Computed values

[r2SCAN] YHO in P-43m: net spin moment = 0.00 μB per atom
[r2SCAN] ThCaSe2 in R-3m, No. 166: net spin moment = 0.00 μB per atom
[PBE] Cd2MgLi in I4/mmm, No. 139: calculated VBM–CBM gap = 0.00 eV
[r2SCAN] Pb2SrF6 in Immm, No. 71: ε_elec from r2SCAN = 2.82
[r2SCAN] CaTiN2 in P4/nmm: electronic dielectric constant = 7.38, lowest zone-centre optical mode frequency = 130 cm⁻¹, highest zone-centre vibrational frequency including the LO shift = 877 cm⁻¹
[r2SCAN] MgLuCsS3 in Cmcm, No. 63: ε_elec from r2SCAN = 4.28
[r2SCAN] Li2SrMg2P in Cmcm: formation energy = -0.52 eV atom⁻¹
[r2SCAN] GaVO4 in I41md: net spin moment = 0.00 μB per atom
[r2SCAN] CuOsZr4 in I422, No. 97: formation energy = -0.23 eV atom⁻¹
[r2SCAN+rVV10] In8Rb3 in I4/mmm, No. 139: volume per atom = 33.0 Å^3/atom
[r2SCAN] NiPdH2 in I41/amd: density = 9.21 g cm⁻³, E_hull (compound itself excluded from the hull) = 75 meV atom⁻¹, E_coh = 3.34 eV atom⁻¹, DOS at the Fermi level = 0.31 per eV per atom
[HSE06] SbOBr in Pmn21: calculated minimum direct band gap = 3.27 eV